DFT results

* Sc2BiSe (R3m): vdW-DF3-opt2 average DOS within approximately ±0.4 eV of the Fermi level 0.610 states/eV per atom
* Sr2SiF8 (C2/m): PBEsol (remark: without LO-TO splitting) highest phonon wavenumber at q = 0 (without LO–TO splitting) 796 cm^-1
* gadolinium monosilicide (GdSi) (Pnma), (010) face, 3.8-Å-thick slab: PBEsol magnetic moment per atom 3.5 μB per atom
* trirutile Cr2TeO6, (001) face, 4.6-Å-thick slab: PBEsol (remark: doubtful) E_surf 1.8 J/m^2